clean GaAs(001)-c(4×4)β, strained by +3.0% in its plane, neutral Si atom on Ga's site, surface supercell of 1.35 nm²; r²SCAN+rVV10; mean length of the Si atom's bonds to the host (in the third atomic layer): 2.39 Å; mean length of the Si atom's bonds to the host (in the fifth atomic layer): 2.42 Å; mean length of the Si atom's bonds to the host (in the seventh atomic layer): 2.41 Å; mean length of the Si atom's bonds to the host (in the ninth atomic layer): 2.42 Å
clean GaP (110), neutral Si atom on P's site, surface supercell of 1.25 nm²; r²SCAN+rVV10; mean length of the Si atom's bonds to the host (in the top atomic layer): 2.37 Å; mean length of the Si atom's bonds to the host (in the second atomic layer): 2.37 Å; mean length of the Si atom's bonds to the host (in the third atomic layer): 2.38 Å; mean length of the Si atom's bonds to the host (in the fourth atomic layer): 2.36 Å; mean length of the Si atom's bonds to the host (in the sixth atomic layer): 2.35 Å